Simulation summary

At the r²SCAN level, WV2C (Cmcm) shows a ΔHf of -0.3 eV/atom.
At the PBEsol level, BiCaBaBr (R-3m) shows a ΔHf of -1.5 eV/atom.
According to r²SCAN, RuPd2Si4 (R-3m) has a ΔHf of -0.3 eV/atom.
At the vdW-DF-cx level, Hf6NO (R-3) (remark: doubtful: it includes the strain energy of another functional's geometry) shows a ΔHf of -1.3 eV/atom.
According to PBEsol, Ni3GeTe4 (I-42m) has a ΔHf of -0.1 eV/atom.
According to r2SCAN+D3(BJ)-ATM+SOC, Li3MgPd4Zn4 (Cm) has a ΔHf of -0.5 eV/atom.
At the HSE06 level, YSr2O3 (P-3m1) (P3m1-type order, 17% pairs of dissimilar atoms) (remark: doubtful: it includes the strain energy of another functional's geometry) shows a ΔHf of -2.8 eV/atom.
At the PBEsol level, AgNi2Zr5 (P-4m2) shows a ΔHf of -0.1 eV/atom.
At the WC level, PdZr3Hf3Sb2 (P-62m) (remark: doubtful: it includes the strain energy of another functional's geometry) shows a ΔHf of -0.6 eV/atom.
At the HSE06 level, AgV6Se8 (R-3) shows a ΔHf of -0.7 eV/atom.
At the PBEsol level, Nb2Hf3C3N2 (I4/mmm) shows a ΔHf of -1.2 eV/atom.
According to r2SCAN+SOC, Au7Al (P-1) (remark: doubtful: it includes the strain energy of another functional's geometry) has a ΔHf of -0.1 eV/atom.
According to r²SCAN, Ca4SiGeO8 (Cmmm) has a ΔHf of -3.0 eV/atom.
At the PBEsol level, GaAl4P2As3 (I-4m2) shows a ΔHf of -0.4 eV/atom.
According to SG4, Ta2ZrC (Cmmm) has a ΔHf of -0.5 eV/atom.
At the r²SCAN level, LaY5As6 (C2/m) shows a ΔHf of -1.8 eV/atom.
At the rev-vdW-DF2 level, BiSb2Te3 (P-3m1) shows a ΔHf of -0.1 eV/atom.
According to PBEsol, TiBa2OS3 (Immm) has a ΔHf of -2.2 eV/atom.
At the r²SCAN level, TiAlNaSe4 (I-4) shows a ΔHf of -1.1 eV/atom.
According to WC, RuNaO3 (R-3c) (remark: not the ground state; doubtful: it includes the strain energy of another functional's geometry) has a ΔHf of -1.4 eV/atom.
According to PBEsol, Cu3Na2O4 (Immm) has a ΔHf of -0.9 eV/atom.
According to vdW-DF2, Cr2Rh2C (R-3m) has a ΔHf of -0.1 eV/atom.
According to MACE-MPA-0 (machine-learned potential), BiSbS3 (C2/m) (remark: doubtful: it includes the strain energy of another functional's geometry) has a ΔHf of -0.3 eV/atom.
At the HSE06 level, CaSb2O6 (P4/mmm) shows a ΔHf of -1.8 eV/atom.